Calculated properties

1. Rh4ScY3 (No. 123): r2SCAN meta-GGA mean Bader charge (Y) 1.60 e, mean Bader charge (Sc) 1.59 e, mean Bader charge (Rh) -1.60 e
2. Al2Co7Y3 (No. 166): r2SCAN meta-GGA mean Bader charge (Y) 1.53 e, mean Bader charge (Co) -1.03 e, mean Bader charge (Al) 1.30 e
3. PtAg6F12 (No. 148): r2SCAN meta-GGA mean Bader charge (Ag) 0.98 e, mean Bader charge (Pt) 1.99 e, mean Bader charge (F) -0.66 e
4. Be2Na2Si3O9 (No. 62): r2SCAN meta-GGA mean Bader charge (Na) 0.91 e, mean Bader charge (Be) 1.77 e, mean Bader charge (Si) 3.33 e, mean Bader charge (O) -1.70 e
5. ZrVF6 (Fm-3m): r2SCAN+U mean Bader charge (Zr) 2.89 e, mean Bader charge (V) 1.70 e, mean Bader charge (F) -0.76 e
6. Sr2ZrIrO6 (Fm-3m): r2SCAN meta-GGA mean Bader charge (Sr) 1.64 e, mean Bader charge (Zr) 2.58 e, mean Bader charge (Ir) 1.83 e, mean Bader charge (O) -1.28 e
7. Tb2Co2Al (Immm): r2SCAN meta-GGA mean Bader charge (Tb) 1.31 e, mean Bader charge (Co) -1.44 e, mean Bader charge (Al) 0.26 e
8. U2MgCa3N6 (No. 12): r2SCAN meta-GGA mean Bader charge (Ca) 1.46 e, mean Bader charge (Mg) 1.71 e, mean Bader charge (U) 2.32 e, mean Bader charge (N) -1.79 e